Calculated properties

Q: What does r2SCAN meta-GGA give for a V_Ir^× center (4-fold site) in tetragonal intermetallic SrIr2GaSn [P4/nmm] (vs. pure elements, 30 atoms/cell)?
A: The formation energy is 0.81 eV.

Task: estimate the r2SCAN meta-GGA result for a neutral Mg vacancy in MgRh2Pt [P4/mmm] (32-atom cell, from the pure elements).
Answer: formation energy 3.04 eV

Task: estimate the r2SCAN meta-GGA result for a neutral Sr vacancy (next to 4 Sn and 12 Zn) in Sr2Zn5Sn3 [P4mm] (30-atom cell, from the pure elements).
Answer: formation energy 3.25 eV

Task: estimate the MACE-MPA-0 (machine-learned potential) result for a neutral O interstitial in Zr4N3 [I4/mmm] (35-atom cell, N-rich).
Answer: formation energy -4.57 eV

Q: What does HSE06 hybrid DFT give for a neutral Te vacancy in La6Bi3SbTe2 [C2/m] (36-atom cell, from the pure elements) (remark: doubtful: it includes the strain energy of another functional's geometry)?
A: The formation energy is 4.48 eV.

Task: estimate the HSE06 hybrid DFT result for a V_Sc^× center (site 2 of 3) in orthorhombic Sc5As4Se [Immm] (vs. pure elements, 30 atoms/cell) (remark: doubtful: it includes the strain energy of another functional's geometry).
Answer: formation energy 4.36 eV

Task: estimate the SG4 result for a neutral Zr-on-Ti antisite in ZrTi3N [Pm-3m] (40-atom cell, from the pure elements) (remark: doubtful: it includes the strain energy of another functional's geometry).
Answer: formation energy 0.07 eV

Q: What does DFT-LDA give for an O_i^× center in tetragonal intermetallic MnAu9Ag2 [P4/mmm] (vs. pure elements, 24 atoms/cell) (remark: not the ground state; doubtful: it includes the strain energy of another functional's geometry)?
A: The formation energy is 0.55 eV.

Q: What does PET-OMat-S (machine-learned potential) give for a neutral Mo-on-W antisite in WMo2Ru3 [P-6m2] (54-atom cell, from the pure elements)?
A: The formation energy is -0.09 eV.

Task: estimate the r2SCAN meta-GGA result for a Zn_i^× center in rhombohedral HgZn5Se6 (mercury zinc selenide) [R3] (vs. pure elements, 24 atoms/cell).
Answer: formation energy 2.05 eV

Task: estimate the r2SCAN meta-GGA result for a V_Pb^× center (site 6 of 7) in monoclinic Pb7S4Se3 [Cm] (vs. pure elements, 42 atoms/cell).
Answer: formation energy 2.42 eV

Q: What does BEEF-vdW give for an Ag_Cu^× center (site 1 of 2) in monoclinic AgCu4F8 (silver copper fluoride) [C2/m] (vs. pure elements, 26 atoms/cell) (remark: doubtful: it includes the strain energy of another functional's geometry)?
A: The formation energy is 1.16 eV.

Q: What does DFT (PBEsol) give for a C_i^× center in tetragonal intermetallic MnFeCoNi [I-4m2] (vs. pure elements, 32 atoms/cell)?
A: The formation energy is 0.27 eV.

Task: estimate the SevenNet-0 (machine-learned potential) result for a V_Se^× center (site 1 of 3) in orthorhombic Zn6SSe5 [Pmm2] (vs. pure elements, 24 atoms/cell).
Answer: formation energy 3.57 eV

Task: estimate the r2SCAN meta-GGA result for a Zn_S^× center in orthorhombic ordered Cd0.75Zn0.25S0.25Te0.75 [Amm2] (vs. pure elements, 32 atoms/cell).
Answer: formation energy 3.32 eV

Task: estimate the r2SCAN meta-GGA result for a Te_Zn^× center in orthorhombic ordered Cd0.5Zn0.5Se0.5Te0.5 [I212121] (vs. pure elements, 32 atoms/cell).
Answer: formation energy 2.99 eV